NbWSe2S2 [P3m1], 4 + 4 superlattice | PBE+D3(BJ) | ΔEf -0.87 eV atom⁻¹
trigonal InAlPBi [#156] | r²SCAN (remark: doubtful: it includes the strain energy of another functional's geometry) | ΔEf -0.11 eV atom⁻¹
Li2SrTaNbO7 [P4/mmm], 2 + 2 superlattice | MS2 (remark: doubtful: it includes the strain energy of another functional's geometry) | ΔEf -2.77 eV atom⁻¹
orthorhombic ScLuLa6 [#25], 3/3 superlattice | GGA-PBEsol | ΔEf 0.06 eV atom⁻¹
monoclinic Co2Ir2PtRu [#6], 1/1 superlattice | DFT-LDA | ΔEf 0.06 eV atom⁻¹
trigonal PbSnSi2Ge4 [#156], 1/1 superlattice | GGA-PBEsol | ΔEf 0.18 eV atom⁻¹
hexagonal TiHfCN [#187], 4/4 superlattice | RPBE (remark: doubtful: it includes the strain energy of another functional's geometry) | ΔEf -1.01 eV atom⁻¹
MnAs [P63/mmc] | GGA-PBEsol | ΔEf -0.24 eV atom⁻¹; vs observed: formation enthalpy -57.7 kJ/mol (NiAs type, 298 K)
monoclinic Ga2PAs [#8] | GGA-PBEsol | ΔEf -0.34 eV atom⁻¹
hexagonal LiRbSe2 [#194] | PBE+D3(BJ) (remark: doubtful: it includes the strain energy of another functional's geometry) | ΔEf -0.72 eV atom⁻¹
tetragonal SnCs2GeBr6 [#123], 2/2 superlattice | GGA-PBEsol (remark: doubtful: differences from other cells or methods may come from unequal k-meshes, smearings or other settings) | ΔEf -1.29 eV atom⁻¹
MgCuO2 [P-6m2] | SevenNet-0 (machine-learned potential) | ΔEf -1.58 eV atom⁻¹
trigonal AlInScN3 [#156] | GGA-PBE (remark: doubtful: it includes the strain energy of another functional's geometry) | ΔEf -0.83 eV atom⁻¹
rhombohedral dicalcium nitride [#166] | GGA-PBEsol | ΔEf -0.86 eV atom⁻¹
monoclinic Sn2ZnMgSe4 [#6], 2/2 superlattice | GGA-PBEsol | ΔEf -0.56 eV atom⁻¹
tetragonal HgAs2 [#98] | GGA-PBEsol | ΔEf 0.06 eV atom⁻¹
triclinic TiZrSi2N4O2 [#1], 1/1 superlattice | GGA-PBE | ΔEf -1.68 eV atom⁻¹
tetragonal Pb2SSe [#129] | SevenNet-l3i5 (machine-learned potential) | ΔEf -0.55 eV atom⁻¹
trigonal BiNa6P [#164], 2/2 superlattice | GGA-PBEsol | ΔEf -0.33 eV atom⁻¹
rhombohedral FeScBi2O6 [#146], 2/2 superlattice | DFT-LDA | ΔEf -1.95 eV atom⁻¹
monoclinic CrVW2N4 [#10], 1/1 superlattice | PET-OMat-S (machine-learned potential) | ΔEf -0.54 eV atom⁻¹
trigonal Bi2Mg2Ba [#164] | DFT-LDA (remark: doubtful: it includes the strain energy of another functional's geometry) | ΔEf -0.68 eV atom⁻¹
trigonal H2Cd2O2BrCl [#156], 1/1 superlattice | GGA-PBEsol | ΔEf -1.11 eV atom⁻¹
tetragonal SnHfGeSiO8 [#82], 1/1 superlattice | GGA-PBEsol | ΔEf -2.47 eV atom⁻¹